DFT results

With r2SCAN meta-GGA, we obtain for NbTaAs2P2 (P-1, no. 2) a mean bond length at the Ta site for 11-fold coordination of 2.801 Å.